CeFeSi2 (Cmcm) by r²SCAN -> formation energy -0.49 eV atom⁻¹